Computed values

Ba₂Sr₃CaS₆ (No. 12) was studied in r2SCAN+rVV10, where its electron effective mass mn* (density of states) equals 0.93 m0, its 300 K effective density of conduction-band states NC equals 2.2e+19 cm^-3, its energy separation between the two lowest conduction bands equals 0.59 eV, its effective mass (holes) equals 0.96 m0, its valence-band density-of-states effective mass equals 2.1 m0 and its effective density of states in the valence band at room temperature equals 7.6e+19 cm^-3.
Within r²SCAN, K₂NaPuF₆ (No. 14) is found to have an energy separation to the next valence band of the same spin of 0.00 eV.
C14H15ClN4O (P-1) was studied in r2SCAN+rVV10 shifted to the HSE06 gap, where its n∞ equals 1.79, its clamped-ion dielectric permittivity ε(∞) equals 3.19, its index of refraction at 589 nm equals 1.84, its birefringence in the long-wavelength limit equals 0.273, its birefringence (λ = 589 nm) equals 0.325 and its Abbe coefficient equals 18.
Within r2SCAN+U, ordered Na₀.₅Li₀.₅MnF₃ (No. 146) is found to have an energy separation to the next valence band of the same spin of 0.00 eV and an energy distance to the opposite-spin VBM of 0.13 eV.